Computed values

HgCr2O4 (I41/amd), neutral H interstitial (H_i), 28-atom supercell, elemental reference states
functional: HSE06
remark: doubtful: it includes the strain energy of another functional's geometry
formation energy: 1.7 eV

Ru3Rh (P63/mmc), Ru-site Pt (PtRu), 1 out of 18
functional: r2SCAN
lattice constant a: 5.414 Å
lattice constant c: 4.287 Å
mean distance from the doped site to its 12 nearest neighbours: 2.703 Å
change in volume per atom: 0.563 %

YNi4P2 (P42/mnm), (0 0 1) facet, 7.1 Å slab
functional: r2SCAN
work function: 4.2 eV

Mn2TiSe4 (Cm), (0 1 0) facet, 8.7 Å slab
functional: r2SCAN+rVV10
density of states within about 0.2 eV of the Fermi level: 0.204 states/eV per atom
spin polarisation near the Fermi level: 99.70 %
largest spin moment on one atom: 4.501 μB

CaIn6Ga (P4/mmm)
functional: LDA
density of states within about 0.4 eV of the Fermi level: 0.450 states/eV per atom

Ag2Ga2SSe3 (C2), (1 0 0) facet, 10.9 Å slab
functional: HSE06
electron affinity: 4.4 eV

AlB2-type MnB2, Mn-site Lu (LuMn), 1 out of 8
functional: optB86b-vdW
density of states within about 0.4 eV of the Fermi level: 0.352 states/eV per atom
spin polarisation near the Fermi level: 2.49 %
net spin moment of the cell: 2.701 μB
largest spin moment on one atom: 2.420 μB

Ir8Ag5Rh (Amm2)
functional: r2SCAN+SOC
remark: doubtful: it includes the strain energy of another functional's geometry
formation energy: 0.2 eV/atom

HgZnSe2 (I-42d), (1 1 0) facet, 4.2 Å slab
functional: r2SCAN
ionization potential: 5.9 eV

Cs2PbPdCl6 (Fm-3m), Pd-site Pt (PtPd), 1 out of 4
functional: HSE06
remark: doubtful: it includes the strain energy of another functional's geometry
substitution energy: 0.7 eV

MnCoPt6 (P4/mmm), Cu substituting for Co, 1 in 4
functional: r2SCAN
remark: not the ground state
lattice constant a: 3.884 Å
lattice constant c: 7.809 Å
mean distance from the doped site to its 12 nearest neighbours: 2.746 Å
change in volume per atom: -0.015 %

In2GaP2As (I-4m2), neutral Li interstitial (Li_i), periodic cell with 30 atoms
functional: HSE06
computed widest gap near the Fermi level: 1.161 eV
computed gap between filled and empty levels: 0.000 eV